Calculated properties

ωB97M-V/SMD//B3LYP-D4 with no outer waters run on [FeCl3(H2O)2]⁻ dissolved in water, trigonal bipyramidal, quintet finished: lowest Wiberg bond order from Fe to Cl = 0.29, highest Wiberg bond order from Fe to Cl = 0.36, Wiberg bond order from Fe to water = 0.12